Calculated properties

| formula | case | method | remark | result |
|---|---|---|---|---|
| a-SiO2 (4.1 OH/nm²) | reaction Mo(CO)6 → Mo(CO)5* + CO at a full inhibitor layer of butyltrihydroxysilane (bound by Si(nBu)(OH)3 + H* → SiC4H11O2* + H2O; 2.8 per nm²), in-plane cell area 1.45 nm², pressure of the gas 10 Pa | transition-state theory on r2SCAN+rVV10 | not checked against measurements; from a constrained structure, not a true saddle; one patch of a glass that a learned potential made; the slab has a lower form; with estimated vibrations | log10 of the prefactor of the reaction from the adsorbed state in s⁻¹ at 250 °C 12.1; log10 of the rate constant from the adsorbed state in s⁻¹ at 250 °C -5.2 |
| clean W(110) | reaction MoCl5 → MoCl4* + Cl* at a full inhibitor layer of butylamine (bound by BuNH2 → C4H10N* + ½ H2; 6.1 per nm²), less one molecule per cell,, in-plane cell area 1.48 nm², pressure of the gas 10 Pa | transition-state theory on r2SCAN+rVV10 | not checked against measurements; from a constrained structure, not a true saddle; other bonds change too; the adsorbed precursor is ionized, so this holds only at about one per cell; the inhibitors move aside, over an unknown barrier; the top may be a constrained point on the way into the layer; with estimated vibrations | log10 of the prefactor of the reaction from the adsorbed state in s⁻¹ at 400 °C 12.2; log10 of the rate constant from the adsorbed state in s⁻¹ at 400 °C 4.9 |